First-principles data

hydroxylated α-Al₂O₃(0001) surface with 15.3 bridging OH groups per nm², Pt atom (in a molecule with no bond to the surface; bonded to 8 C) of intact adsorbed Pt(MeCp)Me3, 0.73 nm⁻² coverage by PBEsol ΔSCF on r²SCAN+rVV10 geometries (remark: its lab check passed, but had no case like this; its calibration, in a metal, may not carry over; less sure for a transition metal in a compound) => core-level Pt 4f7/2 binding energy (from the vacuum level of the adsorbate-free surface, calibrated to one measured line) 77.94 eV
bare Pt(111), surface Pt atom (bonded to 9 Pt, and to Cl of the adsorbate; level with the adsorbate-free surface's top heavy atom; one of 4 alike) beside the adsorbed product of the step TaCl5 → TaCl4* + Cl*, coverage 0.94 per nm² by PBEsol ΔSCF on r²SCAN+rVV10 geometries (remark: its lab check passed, but had no case like this; the program warned about the relaxation's electronic state; the product may have lower forms) => core-level Pt 4f7/2 binding energy (from the Fermi level, calibrated to one measured line) 70.97 eV, core-level Pt 4f7/2 binding-energy shift (relative to the substrate's own line) -0.09 eV